Computed values

Crystal	Symmetry	Case	Functional	Remark	Result
Li6CS	P-6m2	+1.5% biaxial strain in the (0001) plane	GGA-PBEsol	-	electronic density of states near the Fermi level (within about 0.2 eV) 0.101 states/eV per atom
orthorhombic WVC2	Pmm2	+1% isotropic strain within the (001) plane	GGA-PBEsol	-	maximum first-shell C–neighbour separation r_max 2.176 angstrom; lattice strain perpendicular to the (001) planes -0.706 %
TlAg3Se2	C2/m	-2.4% biaxial strain in the (001) plane, other dimensions held	r²SCAN	doubtful	directional harmonic mean hole mass ⟨1/mh*⟩⁻¹ 0.471 m_0
tetragonal FeCo3	P4/mmm	+2% equibiaxial strain in (100), other strain components zero	PW91	-	total magnetic moment per atom 1.91 μB/atom